Simulation summary

Formula & Functional & Remark & Single-path hopping rate in the most favourable direction at 25 °C [s⁻¹] & Single-path hopping rate in the most favourable direction at 100 °C [s⁻¹] & Single-path hopping rate in the most favourable direction at 250 °C [s⁻¹] & Single-path hopping rate in the most favourable direction at 400 °C [s⁻¹] \\
\hline
single W adatom on Ga-substituted Mo(110) (Ga in 1/4 of the top layer) & transition-state theory on PBEsol with r²SCAN+rVV10's prefactor & not checked against measurements; the added element's arrangement is assumed & 8.8e-15 & 1.7e-09 & 0.0017 & 3.6 \\